{"formula": "CuMg7O8", "sg": "P4/mmm", "xc": "r²SCAN+U", "formation energy [eV/atom]": -2.7}
{"formula": "beta-lutetium borate", "xc": "r2SCAN", "formation energy [eV/atom]": -3.3}
{"formula": "HfV2O6", "sg": "P42/mnm", "xc": "r²SCAN+U", "formation energy [eV/atom]": -2.9}
{"formula": "Ta2O3(TeO3)2", "sg": "P21/c", "xc": "r²SCAN+rVV10", "formation energy [eV/atom]": -2.2}
{"formula": "In3Te2Se2", "sg": "C2/m", "xc": "r²SCAN+rVV10", "formation energy [eV/atom]": -0.5}
{"formula": "Pr3Co13B2", "sg": "P6/mmm", "xc": "r2SCAN", "formation energy [eV/atom]": -0.1}
{"formula": "La2ZnRhO6", "sg": "P21/c", "xc": "r2SCAN", "formation energy [eV/atom]": -2.5}
{"formula": "HfSiAs", "sg": "P4/nmm", "xc": "r2SCAN", "formation energy [eV/atom]": -0.7}
{"formula": "Sr2Rh12As7", "sg": "P-6", "xc": "r2SCAN", "formation energy [eV/atom]": -0.7}
{"formula": "Rb2CrO3", "sg": "P21/m", "xc": "r²SCAN+U", "formation energy [eV/atom]": -2.0}
{"formula": "Mg4CdTe5", "sg": "R3m", "xc": "r2SCAN", "formation energy [eV/atom]": -1.0}
{"formula": "Sc3Au4Ga7", "sg": "C2/m", "xc": "r2SCAN", "formation energy [eV/atom]": -0.5}
{"formula": "PrPd3Sb2", "sg": "C2/m", "xc": "r2SCAN", "formation energy [eV/atom]": -0.8}
{"formula": "Zn2MoO4(SO3)", "sg": "P21", "xc": "r2SCAN", "formation energy [eV/atom]": -1.7}
{"formula": "GaSiO3", "sg": "C2/c", "xc": "r2SCAN", "formation energy [eV/atom]": -2.3}
{"formula": "MnCoP", "sg": "Pnma", "xc": "r2SCAN", "formation energy [eV/atom]": -0.6}
{"formula": "SrMg2P2", "sg": "P-3m1", "xc": "r²SCAN+rVV10", "formation energy [eV/atom]": -1.2}
{"formula": "alpha-scandium oxyhydroxide", "sg": "Pnma", "xc": "r2SCAN", "formation energy [eV/atom]": -2.8, "expt.": "ScO(OH) (orthorhombic): formation enthalpy -1093.3 kJ/mol (298 K)"}
{"formula": "CsAgZrTe3", "sg": "Cmcm", "xc": "r²SCAN+rVV10", "formation energy [eV/atom]": -0.9}
{"formula": "RaNb2O3(PO4)2", "sg": "R-3c", "xc": "HSE06", "formation energy [eV/atom]": -2.7}
{"formula": "Mg2ZnBN3", "sg": "P63/mmc", "xc": "r2SCAN", "formation energy [eV/atom]": -0.9}
{"formula": "In5Te", "sg": "Cm", "xc": "r2SCAN", "formation energy [eV/atom]": -0.1}
{"formula": "AgAl3As2Te2", "sg": "Cm", "xc": "r2SCAN", "formation energy [eV/atom]": -0.4}
{"formula": "calcite-type indium borate", "xc": "r2SCAN", "formation energy [eV/atom]": -2.3}
{"formula": "Na2MgSn2S6", "sg": "C2/m", "xc": "r²SCAN+rVV10", "formation energy [eV/atom]": -1.0}
{"formula": "Ce2In3Ge3", "sg": "Pmmm", "xc": "r2SCAN", "formation energy [eV/atom]": -0.5}
{"formula": "lead sulfide", "sg": "Pnma", "xc": "r²SCAN+rVV10", "formation energy [eV/atom]": -0.7, "expt.": "PbS (cubic, Fm-3m): formation enthalpy -98.3 kJ/mol (298 K)"}
{"formula": "ReBe2", "sg": "P63/mmc", "xc": "r2SCAN", "formation energy [eV/atom]": -0.4}
{"formula": "NdPt3B", "sg": "P4mm", "xc": "r2SCAN", "formation energy [eV/atom]": -1.0}
{"formula": "GaCrSbO6", "sg": "P42nm", "xc": "r²SCAN+U", "formation energy [eV/atom]": -1.9}
{"formula": "Sr2BiVO6", "sg": "Cmc21", "xc": "r2SCAN", "formation energy [eV/atom]": -2.7}
{"formula": "RbMg4As2P", "sg": "P4/mmm", "xc": "r²SCAN+rVV10", "formation energy [eV/atom]": -0.8}